DFT results

Ti2Cl3I3 (Amm2), Sn substituting for Ti, 1 in 8 by r²SCAN+D3(BJ) (remark: doubtful: the cells may differ in a second way, such as a distortion that only some of them made, so their differences needn't come from the stated change) => total magnetization of the cell 6 Bohr magnetons, maximum site-projected spin moment 1.014 Bohr magnetons